Compound, Space group, System, Theory, Result, measured
HfMn6Sn6, P6/mmm, -, r2SCAN meta-GGA, formation enthalpy -0.10 eV per atom, -
KGa2W6N9, P-6, -, r2SCAN meta-GGA, modulus of elasticity in shear 97 GPa; Young's modulus E 243 GPa, -
lead monosulfide, P4/ncc, -, r2SCAN+rVV10, bulk modulus B0 42 GPa, "PbS (galena, Fm-3m): bulk modulus 52.88 GPa (298 K)"
Sc2P3N7, P-421m, (001) surface, r2SCAN meta-GGA, E_surf 1.99 J m-2, -